Compound & Symmetry & Case & Method & Remark & Result \\
\hline
AgCd$_{2}$GaSe$_{4}$ & Pm & substitutional aluminum impurity at the gallium site (Al$_\text{Ga}$), 1 of 4 replaced & r²SCAN & - & substitution energy E$_{sub}$ -0.8 eV \\
MgMoF6 & C2/m & sheet, 1 layer & r2SCAN+D3(BJ)-ATM & - & maximum atom-resolved spin moment 1.264 μ_B \\
PtS & P42/mmc & V substituting for Pt, 1 in 16 & MACE-MPA-0 (machine-learned potential) & - & substitution energy E$_{sub}$ 0.5 eV \\
ZrPd$_{2}$Si$_{2}$ & I4/mmm & substitutional arsenic impurity at the silicon site (As$_\text{Si}$), 1 of 10 replaced & GGA-PBEsol & - & DOS near E$_{F}$ (about ±0.4 eV) 0.499 states/eV per atom \\
InMnGaF$_{6}$ & P312 & - & HSE & - & maximum atom-resolved spin moment 4.478 μ_B \\
Mo$_{5}$Ag & P2/m & (100) surface, 8.0 Å thick film & MACE-MPA-0 (machine-learned potential) & - & surface energy 2.5 J/m2 \\
LaScPd$_{6}$ & P4/mmm & neutral scandium-on-lanthanum antisite (Sc$_\text{La}$), 32 atoms/cell & OFR2 & - & DOS near E$_{F}$ (about ±0.4 eV) 0.562 states/eV per atom \\
Mg$_{2}$InBi & P4/mmm & substitutional phosphorus impurity at the bismuth site (P$_\text{Bi}$), 1 of 8 replaced & HSE & - & DOS near E$_{F}$ (about ±0.4 eV) 0.337 states/eV per atom \\
Rb$_{2}$ReI$_{6}$ & Fm$\bar{3}$m & - & SevenNet-l3i5+D3(BJ) (machine-learned potential) & not the ground state & speed of sound (longitudinal, polycrystalline) 1.981 km/s; polycrystalline shear wave velocity 0.997 km/s; Debye temperature derived from elastic moduli 98.43 K \\
Ru$_{4}$Ni$_{3}$ & - & (100) surface slab, ~8 Å thick ({221} of the parent cubic lattice), outermost Ru replaced by Ir & HISS & - & calculated E$_{g}$ 0.0 eV \\
ScSbSe$_{3}$ & R3m & - & rVV10 & - & effective mass of electrons 0.43 m_e \\
beta-cristobalite-type GeO$_{2}$ & I$\bar{4}$2d & (110) surface, 7.2 Å thick film & GGA-PBEsol & - & electron affinity χ 5.9 eV \\